Calculated properties

At the r²SCAN+rVV10 level, the P_Te defect in Na2Te (sodium telluride) (Pnma, No. 62) (1 of 8 replaced) shows a total spin moment ms of the cell of 1 Bohr magnetons and a largest on-site spin moment of 0.305 Bohr magnetons.
According to r²SCAN, the In_Si defect in MnSiN2 (manganese silicon nitride) (Pna2_1, No. 33) (1 of 8 replaced) (remark: doubtful) has a total spin moment ms of the cell of 0.286 Bohr magnetons and a largest on-site spin moment of 3.785 Bohr magnetons.
At the PBE+D3(BJ) level, the Br_S defect in ordered BeSe0.75S0.25 (P-43m, No. 215) (1 of 4 replaced) (remark: doubtful) shows a total spin moment ms of the cell of 0.000 Bohr magnetons and a largest on-site spin moment of 0.000 Bohr magnetons.
According to r²SCAN+D3(BJ)-ATM, the v_Hg^{×} defect (site 3 of 6) in Hg6Se5Te (P3m1, No. 156) (36 atoms/cell) (remark: doubtful) has a total spin moment ms of the cell of 0.001 Bohr magnetons.
According to PBEsol, Ge substituting for In in CsRbLiInCl6 (F-43m) (1 in 4) (remark: doubtful) has a total spin moment ms of the cell of 0.997 Bohr magnetons.
At the LDA level, the v_Si^{×} defect (site 1 of 2) in ordered Sn0.25Si0.75O2 (Cmmm, No. 65) (24 atoms/cell) (remark: doubtful: the moment doesn't fit the electron count, so bands are partly filled on this k-mesh) shows a total spin moment ms of the cell of 3.673 Bohr magnetons and a largest on-site spin moment of 0.537 Bohr magnetons.
According to TPSS, the Si_B defect in KBBF (KBe2BO3F2) (1 of 4 replaced) has a total spin moment ms of the cell of 1 Bohr magnetons and a largest on-site spin moment of 0.260 Bohr magnetons.
According to PBE, a neutral Mo-on-Se antisite (4-fold site) in Mo4GaSe8 (F-43m) (26-atom cell) has a total spin moment ms of the cell of 0.000 Bohr magnetons and a largest on-site spin moment of 0.000 Bohr magnetons.